Simulation summary

B<sub>2</sub>C<sub>2</sub>La<sub>3</sub>O<sub>2</sub> (space group C2/m) was studied in MACE-MPA-0 (machine-learned potential), where its isotropic shear modulus μ (Hill approximation) equals 45.99 GPa, its VRH-averaged elastic modulus E equals 119.2 GPa, its Poisson's ratio from the Hill-averaged bulk and shear moduli equals 0.296, its polycrystalline longitudinal sound velocity equals 5.126 km s⁻¹, its transverse acoustic velocity v<sub>T</sub> in polycrystalline form equals 2.760 km s⁻¹ and its Debye temperature (elastic) equals 371.1 K.
Within PBEsol, Ag<sub>2</sub>BiIn<sub>4</sub>S<sub>4</sub>Sb (space group C222) is found to have an isotropic shear modulus μ (Hill approximation) of 14.35 GPa, a VRH-averaged elastic modulus E of 39.40 GPa, a Poisson's ratio from the Hill-averaged bulk and shear moduli of 0.373, a polycrystalline longitudinal sound velocity of 3.533 km s⁻¹, a transverse acoustic velocity v<sub>T</sub> in polycrystalline form of 1.590 km s⁻¹ and a Debye temperature (elastic) of 176.5 K.
Cl<sub>6</sub>HgNa<sub>2</sub>Sn (space group R3) was studied in PBEsol, where its isotropic shear modulus μ (Hill approximation) equals 7.69 GPa, its VRH-averaged elastic modulus E equals 21.16 GPa, its elastic stiffness coefficient c<sub>11</sub> equals 38.47 GPa, its elastic stiffness coefficient c<sub>12</sub> equals 23.78 GPa and its elastic stiffness coefficient c<sub>13</sub> equals 23.58 GPa.
Within r2SCAN, antiperovskite CSc<sub>3</sub>Tl is found to have an isotropic shear modulus μ (Hill approximation) of 89.01 GPa, a VRH-averaged elastic modulus E of 208.0 GPa, an elastic stiffness coefficient c<sub>11</sub> of 229.2 GPa, an elastic stiffness coefficient c<sub>12</sub> of 42.09 GPa, an elastic stiffness coefficient c<sub>44</sub> of 86.10 GPa and a Poisson's ratio from the Hill-averaged bulk and shear moduli of 0.168.
Cl<sub>2</sub>Sr<sub>2</sub>Te (space group R-3m) (at the lattice parameters of Sr<sub>2</sub>TeBr<sub>2</sub>) was studied in r2SCAN+D3(BJ), where its isotropic shear modulus μ (Hill approximation) equals 5.44 GPa, its VRH-averaged elastic modulus E equals 12.44 GPa, its elastic stiffness coefficient c<sub>11</sub> equals 41.15 GPa, its elastic stiffness coefficient c<sub>12</sub> equals 8.11 GPa and its elastic stiffness coefficient c<sub>13</sub> equals -0.71 GPa.
Within PET-OMat-S (machine-learned potential), Pd<sub>4</sub>V<sub>5</sub>W<sub>3</sub> (space group Imm2) is found to have an isotropic shear modulus μ (Hill approximation) of 54.01 GPa, a VRH-averaged elastic modulus E of 148.6 GPa, an E − E(I4mm order, 50% unlike pairs) of -78.13 meV per atom, a Poisson's ratio from the Hill-averaged bulk and shear moduli of 0.375, a polycrystalline longitudinal sound velocity of 4.849 km s⁻¹ and a transverse acoustic velocity v<sub>T</sub> in polycrystalline form of 2.166 km s⁻¹.
B<sub>6</sub>Hf<sub>2</sub>V (space group P6/mmm) was studied in PET-MAD-S 1.6 (machine-learned potential), where its isotropic shear modulus μ (Hill approximation) equals 207.4 GPa, its VRH-averaged elastic modulus E equals 477.0 GPa, its elastic stiffness coefficient c<sub>11</sub> equals 524.0 GPa, its elastic stiffness coefficient c<sub>12</sub> equals 66.95 GPa, its elastic stiffness coefficient c<sub>13</sub> equals 118.0 GPa and its elastic stiffness coefficient c<sub>33</sub> equals 397.9 GPa.
Within MACE-MPA-0 (machine-learned potential), Cu<sub>2</sub>GeHgSeTe<sub>3</sub> (space group Cm) is found to have an isotropic shear modulus μ (Hill approximation) of 16.47 GPa, a VRH-averaged elastic modulus E of 43.83 GPa, a Poisson's ratio from the Hill-averaged bulk and shear moduli of 0.331, a polycrystalline longitudinal sound velocity of 3.216 km s⁻¹, a transverse acoustic velocity v<sub>T</sub> in polycrystalline form of 1.618 km s⁻¹ and a Debye temperature (elastic) of 176.9 K.
Within MACE-MPA-0 (machine-learned potential), Ag<sub>2</sub>SSe<sub>2</sub>Si (space group Cmc2<sub>1</sub>) is found to have an isotropic shear modulus μ (Hill approximation) of 9.24 GPa, a VRH-averaged elastic modulus E of 25.62 GPa, a Poisson's ratio from the Hill-averaged bulk and shear moduli of 0.387, a polycrystalline longitudinal sound velocity of 3.184 km s⁻¹, a transverse acoustic velocity v<sub>T</sub> in polycrystalline form of 1.368 km s⁻¹ and a Debye temperature (elastic) of 158.8 K.
Br<sub>4</sub>CuGa (space group I-4) was studied in r2SCAN, where its isotropic shear modulus μ (Hill approximation) equals 7.02 GPa, its VRH-averaged elastic modulus E equals 17.18 GPa, its elastic stiffness coefficient c<sub>11</sub> equals 15.32 GPa, its elastic stiffness coefficient c<sub>12</sub> equals 3.37 GPa and its elastic stiffness coefficient c<sub>13</sub> equals 10.64 GPa.
Within PET-OMAD-S (machine-learned potential), AgBaSn<sub>6</sub> (space group P4/mmm) is found to have an isotropic shear modulus μ (Hill approximation) of 4.14 GPa, a VRH-averaged elastic modulus E of 12.02 GPa, an elastic stiffness coefficient c<sub>11</sub> of 48.43 GPa, an elastic stiffness coefficient c<sub>12</sub> of 40.65 GPa, an elastic stiffness coefficient c<sub>13</sub> of 37.70 GPa and an elastic stiffness coefficient c<sub>33</sub> of 53.82 GPa.
U2PtC2 (space group I4/mmm) was studied in r2SCAN (remark: doubtful), where its isotropic shear modulus μ (Hill approximation) equals 69.09 GPa, its VRH-averaged elastic modulus E equals 180.6 GPa, its elastic stiffness coefficient c<sub>11</sub> equals 228.5 GPa, its elastic stiffness coefficient c<sub>12</sub> equals 119.0 GPa, its elastic stiffness coefficient c<sub>13</sub> equals 86.96 GPa and its elastic stiffness coefficient c<sub>33</sub> equals 380.1 GPa.